BaSi2 (P6/mmm, #191) | r²SCAN, from the optical spectrum | plasma energy of the free electrons 5.27 eV
SrBiI (P4/nmm, #129), wavelength: 633, thickness: 10 | PBEsol, from the optical spectrum | plasma energy of the free electrons 5.09 eV
NiCu3Be4 (Im-3m) | r²SCAN, from the optical spectrum | plasma energy of the free electrons 8.36 eV
RhAuAl4 (I4_1/amd, #141) | r²SCAN, from the optical spectrum | plasma energy of the free electrons 7.21 eV
Os2O5Cl2 (I4/mmm, #139) | r²SCAN, from the optical spectrum | plasma energy of the free electrons 4.22 eV
Mg2TiRu2 (I4/mmm, #139), wavelength: 633, thickness: 10 | PBEsol, from the optical spectrum | plasma energy of the free electrons 4.15 eV
ZrSb2 (P4/nmm), wavelength: 633, thickness: 10 | PBEsol, from the optical spectrum | plasma energy of the free electrons 4.06 eV
ZrTe (P6_3/mmc, #194) | r²SCAN+rVV10, from the optical spectrum | plasma energy of the free electrons 2.33 eV
TiNb8C8 (P-31m, #162), wavelength: 633, thickness: 10 | PBEsol, from the optical spectrum | plasma energy of the free electrons 2.92 eV
Pd5CdAs (P4/mmm, #123) | r²SCAN+rVV10, from the optical spectrum | plasma energy of the free electrons 4.20 eV
SrCaTl (Pnma, #62), wavelength: 300, thickness: 10 | PBEsol, from the optical spectrum | plasma energy of the free electrons 1.83 eV
BaTl2Sb (P4/mmm), wavelength: 532, thickness: 10 | PBEsol, from the optical spectrum | plasma energy of the free electrons 4.44 eV
Ag2I3Br4 (R-3m, #166) | r²SCAN, from the optical spectrum | plasma energy of the free electrons 1.56 eV
ordered PtIn1.5Al0.5 (I-42d, #122), wavelength: 633, thickness: 10 | PBEsol, from the optical spectrum | plasma energy of the free electrons 7.09 eV
BaNb7O9 (P4/mmm, #123) | r²SCAN, from the optical spectrum | plasma energy of the free electrons 2.96 eV
Pd2BiSb (P-6m2, #187) | r²SCAN, from the optical spectrum | plasma energy of the free electrons 6.92 eV
HfSiS (P4/nmm, #129) | r²SCAN, from the optical spectrum | plasma energy of the free electrons 2.82 eV
Li2MgIn (Fm-3m, #225) | r²SCAN, from the optical spectrum | plasma energy of the free electrons 6.72 eV
Zn3F7 (Pmmm, #47), wavelength: 633, thickness: 10 | PBEsol, from the optical spectrum | plasma energy of the free electrons 2.14 eV
CoSn2 (Fm-3m) | r²SCAN, from the optical spectrum | plasma energy of the free electrons 5.32 eV
Y3NiC4 (Immm, #71) | r²SCAN, from the optical spectrum | plasma energy of the free electrons 2.97 eV
TaFeP (Pnma, #62) | r²SCAN, from the optical spectrum | plasma energy of the free electrons 1.88 eV
Lu2CoBe2B6 (Cmmm, #65) | r²SCAN, from the optical spectrum | plasma energy of the free electrons 4.71 eV
MgInSn4 (Pmmm, #47) | r²SCAN, from the optical spectrum | plasma energy of the free electrons 8.18 eV